DFT results

PW91 predicts that monoclinic TiMoW2Ge8 in Pm, #6 has a theoretical band gap of 0.00 eV.